Crystal; Case; Theory; Remark; ²⁷Al isotropic hyperfine coupling constant [MHz]; ²⁷Al anisotropic hyperfine constant b (A∥ = a + 2b) [MHz]
AlN; Ca-Mg pair (Ca_{Al}–Mg_{Al}), charge 0, spin 1, about Cs symmetry, nucleus: Al with 4 N at 1.86 to 1.94 Å, 1.94 Å from the atom with the most spin; PBEsol on HSE06 geometries; "the ground state is unsure; the isotropic part lacks core polarization"; -7.31; 0.35
corundum (Al2O3); Ca-Ge pair (Ca_{Al}–Ge_{Al}), charge +1, spin 1/2, about C1 symmetry, nucleus: Al with 6 O at 1.84 to 1.98 Å, 1.87 Å from the atom with the most spin; r2SCAN on HSE06 geometries; the isotropic part lacks core polarization; -11.3; 0.65